Compound & Space group & System & Theory & E$_{strained}$ − E$_{unstrained}$ [meV atom⁻¹] & Half-trace of the in-plane stress tensor (compression negative) [GPa] \\
\hline
monoclinic Cu$_3$In$_2$Pd$_3$SbSn & Pm & biaxial ε$_∥$ = +1.5%, (001) plane & SevenNet-0 (machine-learned potential) & 2.517 & 1.444 \\